[GGA-PBEsol] α-cristobalite SiO2(101) with 2.4 OSiMe3 and 2.4 OH per nm², band of the rock of CH3 bonded to Si (mixed with the antisymmetric Si-C stretch of CH3 bonded to Si; motion of the slab's own bonds; the 3rd highest in wavenumber of 3 such; 9 modes per cell), 1.6 nm² cell (remark: not checked against measurements; one of several forms of this termination; less sure, as it couples to atoms that were held): infrared intensity (per cell, field normal to the surface) = 2.1 km/mol